Computed values

With DFT-PBE, we obtain for Zn substituting for In in a sheet of InSe (1 in 24) (remark: doubtful: a missing or small moment may come from starting with too little spin, or none) a work function φ of 5.35 eV.
Calculations on a (11-20)-oriented surface of Au2 Ba1 (P6/mmm, #191) (slab thickness = 7.2 Å) with DFT (LDA) yield a work function φ of 3.57 eV.
With DFT-PBEsol, we obtain for a (110)-oriented surface of Heusler FeCo2In (Fm-3m, #225) (slab thickness = 4.2 Å) a work function φ of 4.63 eV.
Calculations on a (0001)-oriented surface of D019 Zr3Al (slab thickness = 10.0 Å) with AM05 yield a work function φ of 3.56 eV.
Calculations on a (001)-oriented surface of Ga1 Ge1 Mn1 (P4/nmm, #129) (slab thickness = 17.6 Å) with DFT-PBE yield a work function φ of 4.73 eV.
Calculations on a (100)-oriented surface of Nb1 Si4 W1 (C2/m, #12) (slab thickness = 12.1 Å) with DFT-PBE yield a work function φ of 4.26 eV.
With DFT-PBEsol, we obtain for the (110) surface of Heusler LiPd2Ge (Fm-3m) (6.4 Å film) a work function φ of 4.08 eV.
Calculations on a (0001)-oriented surface of hexagonal TaSi2 (slab thickness = 6.6 Å) with DFT-PBE yield a work function φ of 4.20 eV. Measurements on TaSi2 (P6222) find a work function of 4.71 eV (298 K).
With DFT-PBEsol, we obtain for a (11-20)-oriented surface of C1 Hf1 N1 Zr1 (R3m, #160) (slab thickness = 8.1 Å) a work function φ of 3.23 eV.
Calculations on a (001) film of WMo (about 13 Å thick ({110} on the underlying cubic axes)) with DFT (r2SCAN) yield a work function φ of 4.77 eV.
With DFT (r2SCAN), we obtain for a (010)-oriented surface of ordered Zr0.5Ti0.5Si2 (Amm2, #38) (slab thickness = 7.2 Å) a work function φ of 4.41 eV.
Calculations on a (001)-oriented surface of In (I4/mmm, #139) (slab thickness = 8.6 Å) with DFT-PBE yield a work function φ of 3.97 eV. In experiments on In (I4/mmm), the work function is 4.02 eV.